crystal	space group	case	expt.	functional	remark	result
wurtzite-stannite Cu2CdGeS4	Pmn21	Cl substituting for S (site 2 of 3), 1 in 16	undoped Cu2CdGeS4 (orthorhombic, Pmn21): band gap = 2.05 eV	DFT-PBE	-	calculated maximum gap around the Fermi energy 0.312 eV; calculated energy of the lowest unoccupied state relative to the highest occupied state 0.000 eV
zircon-type YAsO₄ (110) surface	I4₁/amd	7.5 Å film	-	DFT-PBEsol	-	ionization energy 7.6 eV
BiSbSTe₂	R3m	-	-	PET-OMAD-S+D3(BJ) (machine-learned potential)	-	minimum optical phonon frequency ω_min at the Γ point (imaginary modes negative) 24.10 cm^-1
3R-LaCuO₂ (11-20) surface	-	3.8 Å film	-	DFT-HSE06	-	calculated VBM–CBM gap 3.6 eV
rutile GeO₂	-	neutral Ge monovacancy (V(Ge)), 48-atom cell, Ge-rich	-	PET-OMat-S (machine-learned potential)	-	E_f 11.2 eV
zircon-type ScPO₄ (110) surface	-	4.7 Å film	-	DFT-PBE	-	E_vac − E_CBM 3.8 eV
Ge₂SbAuTe₅	P3m1	-	-	PET-OMat-S (machine-learned potential)	without LO-TO splitting	top zone-centre optical mode 165 cm^-1
KBa₂AsBr₂	Amm2	-	-	DFT-PBE	-	frequency of the highest optical mode at Γ in the computed cell 162.5 cm^-1
SbVO4	I-4m2	(100) surface, 3.9 Å film	-	DFT-r2SCAN	-	E_vac − E_CBM 4.4 eV
GeSb₂STe₃	R3m	neutral Ge-on-Te antisite (Ge(Te)) (next to 6 Sb), 28-atom cell, from the pure elements	-	MACE-MPA-0 (machine-learned potential)	doubtful: it includes the strain energy of another functional's geometry	E_f 1.2 eV
CoNiSi₄	R-3m	-	-	PET-OMat-S (machine-learned potential)	-	formation enthalpy -0.4 eV/atom
W₂MoSi₆	C222	-	-	DFT-PBE	-	average volume per atom 14 A^3/atom
rutile VO2	P42/mnm	(100) surface, 6.9 Å film	-	DFT-PBE	-	specific surface energy 0.5 J/m²
zircon (ZrSiO₄)	-	-	a = 6.604, c = 5.979 Å (zircon, synthetic), density = 4.7 g/cm³ (zircon, 298 K)	DFT (LDA)	-	cell parameter a 6.571 Å; unit-cell edge length c 5.956 Å; D_calc 4.735 g/cm3; average nearest-neighbor distance ⟨dNN⟩ 1.706 Å; minimum atomic pair distance r_min 1.625 Å
tetragonal SiS₂ (110) surface	I-42d	11.4 Å film	-	MS2	-	calculated lowest direct bandgap 2.826 eV
delta-AuSn (10-10) surface	-	15.0 Å film	-	PBEsol+D3(BJ)	-	mean density of states in a window of roughly ±0.2 eV centred on EF 0.427 states/eV per atom
C	R-3m	B substituting for C, under +0.5% of biaxial strain in the (111) plane, 1 in 32	-	DFT-PBEsol	-	cell parameter a 2.528 Å; unit-cell edge length c 6.178 Å; ⟨d⟩ from the doped site to its 4 NNs 1.592 Å; change in average atomic volume 0.340 %
HfTiN₂	P4/mmm	O replacing N (O(N)) (next to 2 Hf and 4 Ti), 1 in 16	-	DFT-PBEsol	-	substitution energy -1.6 eV
TaInS₂	P-6m2	-	-	DFT-PBEsol	-	mean density of states in a window of roughly ±0.2 eV centred on EF 0.362 states/eV per atom; mean carrier speed at the Fermi energy 4.996 10⁵ m/s
rock-salt MgO (001) surface	-	12.6 Å film	MgO (Fm-3m): ionisation energy = 9.1 eV (UPS)	rSCAN	-	ionization energy 5.5 eV
BiSbI₆	R3	2D sheet, 2 layers	-	PBE+D3(BJ)	-	E_vac − E_CBM 3.9 eV
GeSc2Se2Te2	Imm2	-	-	DFT-PBEsol	-	calculated maximum gap around the Fermi energy 0.245 eV; calculated energy of the lowest unoccupied state relative to the highest occupied state 0.245 eV
2H-WSSe	P63mc	-	-	DFT-r2SCAN	-	hole effective mass (harmonic mean over directions) 0.713 m0
ZrTiSi₂ (010) surface	Pmc2₁	10.4 Å film	-	DFT-PBE	-	mean density of states in a window of roughly ±0.2 eV centred on EF 0.746 states/eV per atom